gas-phase dissociative ionization e⁻ + SiCl2(NEt2) → SiCl(NEt2)⁺ + Cl + 2 e⁻ by CCSD(T)//ωB97X-D3(BJ) (remark: not checked against measurements) → thermochemical threshold at 0 K 11.01 eV